Computed values

- pristine iridium (111) substrate, surface Ir atom (bonded to 9 Ir, and to Cl of the adsorbate; 0.1 Å above the adsorbate-free surface's top heavy atom) beside intact adsorbed SiMe2Cl2, adsorbed at an areal density of 0.98/nm²: r2SCAN on r2SCAN+rVV10 geometries (remark: at best metastable, as a reacted form is lower) Bader charge of Ir (ground state) 0.02 e, Bader charge of Ir (with the core hole, counting its charge) -0.13 e